Calculated properties

amorphous indium gallium zinc oxide with an atomic ratio of In:Ga:Zn = 10:1:1, In atom (bonded to 5 O; 3.51 Å from the defect) at an O vacancy with one H 2.7 Å away (charge -1; as H on metal; the missing O was bonded to 3 In; the metals nearest to the vacant site are Ga at 1.6 Å, In at 2.1 Å, In at 2.1 Å, In at 2.2 Å and In at 3.9 Å) by LAK on r2SCAN geometries (remark: such values missed their lab check, which had only other elements; a learned potential made the glass; it may ionize in a larger cell; metals trap two of the electrons, and in HSE06 such forms are almost never as stable as charge +1) => QCC C_Q for In-115 184 MHz